First-principles data

HSE06 predicts that the (010) facet of TiGa2F8 (titanium gallium fluoride) [C2/m, No. 12] (slab thickness = 10.3 Å) has a computed smallest direct gap of 2.414 eV.

HSE06 gives the (100) surface of Rb2PBr5 [I4mm] (19.3 Å film) a computed smallest direct gap of 3.057 eV.

evGW0@r2SCAN gives CsMgBr3 (caesium magnesium bromide) [P63/mmc, No. 194] a computed smallest direct gap of 6.798 eV.

HSE12 predicts that BeHgS2 (beryllium mercury sulfide) [R3m, No. 160] has a computed smallest direct gap of 2.217 eV.

HLE16 gives the (010) surface of CdSnAsSb [Cc] (9.0 Å film) a computed smallest direct gap of 1.006 eV.

HSE06 gives SnHg3S4 [I-42m] a computed smallest direct gap of 1.849 eV and a hole mass (harmonic mean over directions) of 0.912 m_e.

PBEsol gives ordered MgSe0.5Te0.5(11-20) [R-3m, No. 166] (slab thickness = 10.0 Å) a computed smallest direct gap of 0.413 eV.

r²SCAN predicts that ordered In0.2Ga0.8P0.2As0.8(11-20) [R3m, No. 160] (slab thickness = 8.1 Å) has a computed smallest direct gap of 1.639 eV.

HSE06 predicts that a (010) film of ScBiS2 (scandium bismuth sulfide) (~7 Å thick ({11-20} of the parent hexagonal lattice)) (remark: doubtful) has a computed smallest direct gap of 0.574 eV.

HISS predicts that the (101) surface of La2Pd2O5 [P42/m] (8.5 Å film) has a computed smallest direct gap of 2.787 eV.

PBEsol gives the (001) facet of Na4TlI5 (sodium thallium iodide) [Immm, No. 71] (slab thickness = 11.5 Å) a computed smallest direct gap of 2.863 eV.

HSE06 predicts that ordered Mg0.2Cd0.8Se0.4Te0.6(11-20) [R3m, No. 160] (slab thickness = 4.5 Å) has a computed smallest direct gap of 2.877 eV.

PBEsol predicts that Ti2GeO6 [P42/mnm] has a computed smallest direct gap of 1.288 eV.

HSE06 gives ordered Cd0.2Hg0.4Zn0.4Te(010) [R3m, No. 160] (slab thickness = 4.5 Å) a computed smallest direct gap of 2.513 eV.

SOGGA predicts that the (100) facet of Li2MgTiO4 (lithium magnesium titanium oxide) [I-4m2, No. 119] (slab thickness = 10.1 Å) has a computed smallest direct gap of 2.055 eV.

LDA predicts that the (001) facet of Bi3GaO6 (bismuth gallium oxide) [P21/c, No. 14] (slab thickness = 8.1 Å) has a computed smallest direct gap of 2.599 eV.